Computed values

the bcc Mo(110) / 7.8 C atoms per nm² / fcc Cu(111) junction, listed from the bottom up, matched at 11:14 surface cells, strained by up to 1.7%, each crystal's close-packed rows turned from the last one's by 4° by PBEsol + Landauer transport (remark: the same calculation in r2SCAN missed its lab check on sharp joins of pure metals; an idealized interface; a lower structure may exist) => resistance-area product 1.16 fΩ m², mean probability of electron backscattering into the lower Mo for incidence from that side 58.7 %, mean electron reflection probability for incidence from the upper Cu 55.7 %, ballistic Landauer conductance per unit area 0.4936 ×10¹⁵ S/m²